compound & space group & method & formation energy [eV per atom] & observed \\
\hline
CaCo3Ni2 & P6/mmm & r2SCAN & 0.04 & - \\
(NO2)ClO4 & C2/c, monoclinic & r2SCAN+D4 & 0.00 & formation enthalpy = 8.7 kcal/mol (solid, 298 K) \\
BaEuO2 & Fd-3m & PBE & -2.63 & - \\
Li2BaTa2O7 & I4/mmm & r2SCAN & -3.03 & - \\
GeVO4 & I41md, tetragonal & PBE & -1.94 & - \\
NbVCN & P-3m1, trigonal & r2SCAN & -0.89 & - \\
BaCdAsF & P4/nmm & r2SCAN & -2.09 & - \\
Hf5Sn2Te3Se9 & Pm, monoclinic & r2SCAN+rVV10 & -1.18 & - \\
GaSe & Pnnm, orthorhombic & PBE & -0.51 & GaSe (phase not stated): formation enthalpy = -38 kcal/mol (298 K) \\
Au4Al & F-43m, cubic & r2SCAN & -0.13 & - \\
NiMnI & P4/nmm, tetragonal & r2SCAN+rVV10 & 0.00 & - \\
CuNCl & P3m1 & r2SCAN+D3 & -0.36 & - \\
KMnN2 & Pnma, orthorhombic & r2SCAN & -0.34 & - \\
ordered Hf0.5Ti0.5Mn2Rh3 & C2/m, monoclinic & r2SCAN & -0.71 & - \\
K3PrS3 & R-3c, rhombohedral & r2SCAN & -1.74 & - \\
Zr2C & R-3m & rev-vdW-DF2 & -0.68 & - \\